Calculated properties

When the elementary step Ir(acac)(CO)$_{2}$(ads) → Ir(CO)$_{2}$(ads) + acac(ads) on CH$_{3}$-precovered Ir(211) (6.6 CH$_{3}$/nm²) (1.82 nm² cell, acac: acetylacetonate) is calculated with harmonic transition-state theory on optB88-vdW//rev-vdW-DF2 (remark: the same calculation in rev-vdW-DF2 missed its lab check on clean surfaces' barriers; may be too fast, as any rise to the separated fragments isn't counted), the log10(k$_{1}$/s⁻¹), forward step, T = 200 °C is 11.8, the log10(k$_{1}$/s⁻¹), forward step, T = 300 °C is 12.1, the log10(k$_{1}$/s⁻¹), forward step, T = 400 °C is 12.4 and the log10 γ (reaction probability per gas-phase collision with the surface, no blocking by the layer, 300 °C) is 0.0.

When interstitial Pt in galena (PbS) in Fm-3m is calculated with r2SCAN+rVV10 with HSE06 band edges (remark: a lower state may be missing; a further charge may be stable; this method missed its lab check), the only stable charge state q is 0.00 e.

We ran r2SCAN+rVV10 on the reaction SiH2Cl2 → SiH2Cl* + Cl* (dissociative adsorption) on Nb(110) surface, no adsorbates or surface termination groups (1.23 nm² surface cell) (remark: not checked against measurements; other bonds change too) and found that its reaction energy ΔE, separated reactants → product is -5.85 eV.

When an O atom (bonded to 3 In and 1 Ga; 2.46 Å from the defect) at an O vacancy with one H 3.7 Å away (charge -1; as H on metal; the missing O was bonded to 4 In; the metals nearest to the vacant site are Ga at 1.7 Å, In at 1.7 Å, In at 1.8 Å, In at 3.2 Å and Zn at 3.6 Å) in amorphous 4:1:1 indium-gallium-zinc oxide is calculated with DFT (r2SCAN) (remark: not checked against measurements; a learned potential made the glass; it may ionize in a larger cell; metals trap two of the electrons, and in HSE06 such forms are almost never as stable as charge +1; without the cell's charged background, about 0.2 eV higher per unit of positive charge; with the core hole its sign may differ), the O 1s XPS binding energy shift (initial-state approximation) referenced to the mean of all O sites in the defect-free film is 0.07 eV and the O 1s binding energy shift in the initial-state approximation, relative to the same atom without the defect is -0.26 eV.

We ran r2SCAN on r2SCAN+rVV10 geometries on the reaction Zn-O + H2S → Zn-SH + H-O of one molecule with one Zn-O bond in amorphous-phase InGaZnO$_{4}$ (one representative 1.92 Å Zn–O bond, attacked Zn bonded to 4 O, leaving O bonded to 1 Ga, 1 Zn and 1 In at 110° and 113° to the bond) (remark: not checked against measurements; a learned potential made the glass; other bonds change too; the search is unsure in glasses with a metal) and found that its energy of the pre-reaction complex relative to the gas-phase molecule and the bare glass is 4.16 eV.

When a Ge dangling bond back-bonded to three Ge atoms near the GeO$_{2}$/Ge(110) interface (0.9 Å from interface 1 on the Ge side) is calculated with hybrid DFT (HSE06) (remark: one site in one model; this method failed its lab check on Si and SiC), the vertical CTL (0 → -1) referenced to the Ge VBM is 0.61 eV, the lattice relaxation energy following the vertical 0 → -1 transition is 0.50 eV, the vertical CTL (-1 → 0) referenced to the Ge VBM is -0.23 eV, the lattice relaxation energy following the vertical -1 → 0 transition is 0.34 eV and the ΔQ (0/-1) is 5.3 amu^½ Å.

We ran r2SCAN+rVV10 on the band of the C-C stretch of CH bonded to two C and Ru (mixed with the bend of CH bonded to two C and Ru; the 3rd highest in wavenumber of 4 such; one mode per cell) at the reacting site after the step aniline → NHPh* + H* (aniline dissociates at a bond to H) on bare (0001)-oriented Ru (cell area 1.0 nm²) (remark: not checked against measurements; the product may have lower forms) and found that its I$_{IR}$ per cell (E ⊥ surface) is 0.0 km/mol.

We ran RPBE + harmonic transition-state theory on rescaled rev-vdW-DF2 geometries and vibrations on B penetration into Ti$_{5}$Si$_{3}$(0001) (Si/Ti termination) (2.1 B nm⁻², initial state: lowest-energy site ≤ 2.15 Å deep, final state: lowest-energy site 2.15–4.3 Å deep) (remark: not checked against measurements) and found that its log₁₀(k/s⁻¹) at 200 °C is -23.2, its log₁₀(k/s⁻¹) at 300 °C is -16.8 and its log₁₀(k/s⁻¹) at 400 °C is -12.3.

We ran r2SCAN+rVV10//rev-vdW-DF2 on CH$_{3}$CH$_{2}$O* on Rh(111) bearing 2.5 pre-adsorbed N,N′-dimethylacetamidinate (Me-amd) ligands per nm² (1.57 nm² cell, Me-amd: N,N'-dimethylacetamidinate) (remark: the same calculation in rev-vdW-DF2 missed its lab check on clean surfaces; the slab's lower magnetic state isn't used) and found that its ΔE$_{f}$ (vs. CH$_{4}$(g), H$_{2}$O(g), H$_{2}$(g)) is 1.22 eV.

We ran a mean-field microkinetic model on r2SCAN+rVV10//rev-vdW-DF2 (worse than guessing on published processes) on thermal ALD of CuAl on Al/Cu-terminated η2-CuAl(001) (axes b < c < a) from Cu(dmap)2, then Al(N(CH3)2)3, then H2 (doses: 10 Pa for 2 s then 100 Pa for 10 s then 100 Pa for 10 s, with 5 s purges, dmap: 1-dimethylamino-2-propoxide) (remark: this model missed its lab check; growth from the precursor alone may be false; the precursor already loosens a ligand as it lands; the model has no sink for the precursor's carbon, so any that stays limits growth; saturation is unsure, as dense layers rebuild the surface; unlimited, CVD-like growth from an endless supply of gas, off the film's composition, with solid C favoured; the amount may depend on the film's assumed reach; the co-reactant alone keeps depositing its own metal) and found that its net number of Al atoms deposited per unit area per cycle at 300 °C is 160 atoms/nm² and its net number of Cu atoms deposited per unit area per cycle at 300 °C is 7.8 atoms/nm².

When SiH$_{3}$N(CH$_{3}$)$_{2}$* → SiH$_{2}$N(CH$_{3}$)$_{2}$* + H* on the Ni-terminated (100) surface of δ-Ni$_{2}$Si (b < a < c setting) with 5.7 CO/nm² preadsorbed (surface cell area 1.05 nm²) is calculated with harmonic transition-state theory on rev-vdW-DF2 (remark: this method missed its lab check on clean surfaces' barriers; the layer rearranges into a higher form than its reference, and a lower one may exist; may be too fast, as any rise to the separated fragments isn't counted), the log10 γ (reaction probability per gas-phase collision with the surface, no blocking by the layer, 300 °C) is 0.0.

We ran r2SCAN+rVV10 on the band of the bend of OH bonded to two Al and Zn (the 3rd highest in wavenumber of 3 such; 2 modes per cell) at the reacting site after the step O-SiMe3* + ZnEt2 → O-ZnEt* + SiMe3Et (earlier: SiMe3(NMe2) binds at O-H and loses NMe2 as HNMe2) on hydroxylated (0001) surface of α-Al$_{2}$O$_{3}$ at a bridging OH coverage of 15.3 nm⁻² (cell area 1.4 nm²) (remark: not checked against measurements; the product may have lower forms) and found that its I$_{IR}$ per cell (E ⊥ surface) is 88 km/mol.